DFT results

orthorhombic samarium monoaluminate / DFT (LDA) / low-frequency dielectric constant: 18; vs measured: static permittivity = 20 (perovskite, ceramic, at microwave frequency)
alpha-chromium sesquioxide / PBE+D3 / low-frequency dielectric constant: 15; vs measured: static permittivity = 11.8